Simulation summary

compound & symmetry & method & remark & bulk modulus [GPa] & experiment \\
\hline
Pd5AgV2 & I4/mmm, no. 139 & SevenNet-l3i5 (machine-learned potential) & not the ground state & 162 & - \\
CaAl2Si2O8 & P-3 & DFT (PBEsol) & - & 103 & CaAl2Si2O8 (anorthite P-1): bulk modulus 83.1 GPa (single crystal, isothermal, K' fixed at 4, Al-Si order parameter 0.85, single-crystal X-ray diffraction) \\